DFT (PBE) gives vacancy-ordered double perovskite Cs2TiCl6 (6 GPa) a mean electron mass of 1.96 m_e. PBE+D3(BJ) gives AlB3N4 (Pmm2) (at 3 GPa) a volume of 9.6 Å³/atom.